DFT results

Compound	Symmetry	Theory	Remark	Electron band mass [mₑ]
AlMg₂NaS₄	I-42m, tetragonal	PBEsol	-	0.27
SnPb3SSe3	Pmm2	r2SCAN	doubtful	0.18
LaTaN2Se	P4mm	PBEsol	-	0.45
PtSe2Cl6	P-1	HSE06+D3(BJ)	-	0.66
S₅Se₃Sn₄	Pm, monoclinic	OFR2	doubtful	0.40
SrPbC4N4S4	C2	optB88-vdW	-	0.80
MgBiS2I	C2/m	PBEsol	-	0.32
Ga5AlP2As4	R3	LDA	-	0.11
FrLuO₂	P6₃/mmc, hexagonal	r2SCAN	-	0.39
Cu2CdGeS4	I-42m	HSE06	-	0.18
KInCl3	R3	r2SCAN+D3(BJ)-ATM	-	0.60
Mg₂Pb₄S₃Se₃	Cm, monoclinic	HISS	-	0.29